Computed values

Compound	Symmetry	Case	Theory	Remark	Result
Li₂Au	I4/mcm	-	PBEsol	without LO-TO splitting	top zone-centre optical mode 372 cm⁻¹
BiAsTe₂	P3m1	-	MACE-MPA-0+D3(BJ) (machine-learned potential)	-	E_f -0.10 eV/atom
PdAgSn₈	C222	-	PBE	-	D_calc 7.549 g/cm3; average nearest-neighbor distance 2.839 Å; length of lattice vector a 6.617 Å; length of lattice vector b 11.85 Å; c lattice constant 6.529 Å; avg. NN distance at the Ag site (8 neighbors) 2.931 Å
Y₂MnFeO₆	P6̄m2	at 8 GPa	PBEsol	not the ground state; doubtful	electronic DOS in a window of about ±0.2 eV centered on the Fermi energy 0.358 states/eV per atom; near-EF spin polarization -14.12 %